First-principles data

Al3GaP4 (P-43m) by PBEsol+D3(BJ) -> energy of mixing from GaP and AlP in the F-43m structure 2.129 meV/atom
AlGa3P4 (P-43m) by LDA (VWN) (remark: doubtful: it includes the strain energy of another functional's geometry) -> energy of mixing from GaP and AlP in the F-43m structure 3.301 meV/atom
AlGaP2 (P-4m2) by GFN1-xTB (tight binding) -> energy of mixing from GaP and AlP in the F-43m structure -46.38 meV/atom